We ran MACE-MPA-0 (machine-learned potential) on the RbHgTlCl6(11-20) surface (P312, no. 149) (10.2 Å film) and found that its surface energy per unit area is 0.05 J/m2.
When the Ti6CSb2(101) surface (Fm-3m, no. 225) (9.6 Å film) is calculated with DFT-r2SCAN, the average DOS within approximately ±0.2 eV of the Fermi level is 1.098 states/eV per atom.
When the neutral V_{Si} defect (next to 9 Mo and 1 Ni) in Mo9NiSi6 (C2, no. 5) (32-atom cell) is calculated with DFT-HSE06, the average DOS within approximately ±0.4 eV of the Fermi level is 0.448 states/eV per atom.
We ran DFT-PBEsol on the (110) surface of HfTa5Mo4 (P4/mmm) (9.1 Å film) and found that its surface energy per unit area is 2.66 J/m2.
When the Cs2MgSnTe4(100) surface (I-42m, no. 121) (9.0 Å film) is calculated with N12-SX, the IP is 5.69 eV.
When the Al_{Pb} defect in La3PbC (R-3m, no. 166) (1 in 7) is calculated with DFT-PBEsol, the substitution energy E_sub is 1.24 eV.
When the neutral Nb_{Ta} defect in TiTaNbRu3 (P4mm, no. 99) (24-atom cell) is calculated with DFT-PBEsol, the average DOS within approximately ±0.4 eV of the Fermi level is 0.788 states/eV per atom.
When the CsSrBi(100) surface (P4/nmm, no. 129) (11.4 Å film) is calculated with DFT-r2SCAN, the electron affinity (EA) is 1.97 eV.
We ran r2SCAN+rVV10 on the Si_{Ga} defect (site 2 of 2) in InGa4Te7 (Pmn2_1, no. 31) (1 in 8) and found that its substitution energy E_sub is 0.58 eV.
When Nb2VW9 (Immm, no. 71) is calculated with DFT-r2SCAN, the G_VRH is 125.3 GPa, the Hill Young's modulus EH is 327.8 GPa, the mixing enthalpy with respect to Fm-3m VW3 and Fm-3m NbW3 is 9.131 meV/atom, the Hill-averaged Poisson ratio is 0.308, the longitudinal sound velocity vl (polycrystalline) is 5.246 km s⁻¹ and the transverse elastic wave velocity in the polycrystal is 2.765 km s⁻¹.
We ran DFT-PBEsol on the Au_{Al} defect in Pd2Al (Pnma, no. 62) (1 in 8) and found that its average DOS within approximately ±0.4 eV of the Fermi level is 0.373 states/eV per atom.
When a neutral Ba vacancy (site 1 of 2) in Ba2AgCu (R3m) (28-atom cell) is calculated with DFT-r2SCAN, the average DOS within approximately ±0.4 eV of the Fermi level is 0.737 states/eV per atom.
When the antiferroelectric NaCN(001) surface (4.9 Å film) is calculated with MS1 (remark: doubtful: it includes the strain energy of another functional's geometry), the surface energy per unit area is 0.43 J/m2.
When the neutral V_{Si} defect (site 2 of 2) in Ti2Mo8Ge3Si3 (P1, no. 1) (32-atom cell) is calculated with DFT-r2SCAN, the average DOS within approximately ±0.4 eV of the Fermi level is 0.531 states/eV per atom.
We ran SOGGA on the Ti_{Cu} defect in anti-ReO3 Cu3N (1 in 24) and found that its maximum site-projected spin moment is 0.582 μB.
We ran DFT-r2SCAN on the neutral V_{Al} defect (site 1 of 4) in Al7P2As5 (I-4m2, no. 119) (70-atom cell, from the pure elements) and found that its E_form is 4.61 eV.